Compound & Symmetry & Case & Method & Result \\
\hline
β-RuNb & - & - & GGA-PBEsol & calculated band gap Eg 0.00 eV \\
montroydite (HgO) & Pnma & -2.4% biaxial strain in the (010) plane & HSE06+D3 & longest Hg–neighbour distance in the first coordination sphere 2.029 Å; perpendicular strain ε⊥ along the (010) normal 2.525 % \\